{"compound": "TaCu5", "space_group": "P4/mmm", "method": "PET-OMat-S (machine-learned potential)", "E_form [eV/atom]": 0.1}
{"compound": "Au2 Ga2 Sn1 Sr1", "space_group": "P-3m1", "system": "(11-20) facet, d_slab = 4.5 Å", "method": "r2SCAN+SOC", "DOS near E_F (about ±0.2 eV) [states/eV per atom]": 0.508}
{"compound": "Ag2 Au1 In1", "space_group": "I4/mmm", "system": "(1 0 0) facet, d_slab = 6.1 Å", "method": "r2SCAN", "surface energy per unit area [J m⁻²]": 0.9}
{"compound": "ordered Rb0.5Li0.5Br", "space_group": "Immm", "system": "(1 0 0) facet, d_slab = 6.4 Å", "method": "PBEsol", "surface energy per unit area [J m⁻²]": 0.3}
{"compound": "Ag1 Pd1 Sc2", "space_group": "P4/mmm", "system": "(1 1 0) facet, d_slab = 11.7 Å", "method": "r2SCAN", "remark": "doubtful: the k-mesh, or the interpolation on it, may be too coarse", "DOS near E_F (about ±0.2 eV) [states/eV per atom]": 0.755}
{"compound": "Re1 Se4 Zr1", "space_group": "C2/m", "system": "2D form, N = 2 layers", "method": "MS-PBEl", "remark": "doubtful: the cells may differ in a second way, such as a distortion that only some of them made, so their differences needn't come from the stated change", "DOS near E_F (about ±0.2 eV) [states/eV per atom]": 0.367}
{"compound": "K2 Sc1 Te8 Y1", "space_group": "P422", "method": "PET-OMat-S (machine-learned potential)", "K_0 [GPa]": 27}
{"compound": "Cu1 Mg4 Pt1", "space_group": "I422", "system": "(1 0 0) facet, d_slab = 9.6 Å", "method": "optB88-vdW", "work function Φ [eV]": 3.5}
{"compound": "P2 Pd7 Sn1", "space_group": "Fmmm", "system": "(1 1 0) facet, d_slab = 5.9 Å", "method": "r2SCAN+D3(BJ)", "calculated bandgap [eV]": 0.0}
{"compound": "C4 Hf6 N1 Zr2", "space_group": "C2/m", "method": "PBEsol", "E_form [eV/atom]": -1.0}
{"compound": "Ga5 In1 S6", "space_group": "P3m1", "system": "Pb atom occupying an In lattice site, sublattice concentration 1/4", "method": "rVV10", "energy of substitution [eV]": 1.6}
{"compound": "Ga3B4P7", "space_group": "I-4m2", "system": "Al substituting for B (site 1 of 2), 25% Al", "method": "r2SCAN", "calculated largest spacing between adjacent energy levels near the Fermi level [eV]": 0.569, "calculated highest occupied to lowest unoccupied eigenvalue gap [eV]": 0.569}
{"compound": "Ag2 Sc2 Se3 Sr2 Te3", "space_group": "Amm2", "method": "AM05", "E_form [eV/atom]": -1.2}
{"compound": "Ge8 Mn1 Y4", "space_group": "Pmm2", "system": "neutral Mn antisite on the Y site (site 4 of 4), 26-site supercell, all Δμ = 0 relative to the elemental phases", "method": "r2SCAN", "remark": "doubtful", "formation energy E_f [eV]": 3.2}
{"compound": "Ag1 Mg1 Rb1 Te2", "system": "(100)-oriented slab, ≈9 Å thick, Te → Se substitution at the outermost Te sites", "method": "LDA+SOC", "ionization potential [eV]": 4.2}
{"compound": "Br2 Ca1 H2 O2 Pb1", "space_group": "Cm", "system": "(0 1 0) facet, d_slab = 7.8 Å", "method": "r2SCAN", "slab thickness between the outermost nuclei [angstrom]": 8.772, "shortest interatomic distance [angstrom]": 0.958}